First-principles data

Crystal; Symmetry; Case; Theory; Remark; Result; measured
BaCaO6Ti2; Fm-3m; -; vdW-DF-cx; doubtful; reciprocal of the direction-averaged inverse hole effective mass 1.167 m₀; -
S2SnTe2W; P-6m2; -; rev-vdW-DF2; -; E_form -0.16 eV per atom; -
CN3Nb4; P-3m1; -2.4% (11-20) biaxial strain, out-of-plane dimension fixed; DFT-LDA; -; calculated band-gap energy 0.00 eV; -
cubic perovskite CaO3Ti; -; -; HSEsol; -; calculated lowest direct bandgap 3.768 eV; CaO3Ti (orthorhombic perovskite, Pnma): smallest direct gap = 3.5 eV (Gamma-Gamma, approximate)
Li3Hg; Fm-3m; -; PET-OMat-S (machine-learned potential); -; K0 25 GPa; -
C2HfSi; Cm; -; HSE06@PBE; -; calculated lowest direct bandgap 1.576 eV; -
S7SeW4; R3m; +0.5% equibiaxial strain in (0001); SevenNet-l3i5+D3(BJ) (machine-learned potential); -; cell volume per atom 17.7 Å³ per atom; -
GeSSeSn; -; freestanding sheet; DFT (PBE); doubtful: it includes the strain energy of another functional's geometry; E_form -0.27 eV per atom; -
Li2CdCrF7; Ima2; -; PBE+U; -; E_form -2.90 eV per atom; -
TiW2MoS8; P3m1; +3% uniaxial strain along [11-20], other dimensions held; optB88-vdW; doubtful; DOS within ~0.4 eV of EF 0.142 states/eV per atom; -
GeO8Si3; P-4m2; external pressure of 3 GPa; HSE06@PBE; -; calculated band-gap energy 6.73 eV; -
GeSi7; P-43m; -; DFT (PBE); doubtful: it includes the strain energy of another functional's geometry; energy relative to the P1 phase 0.50 meV/atom; -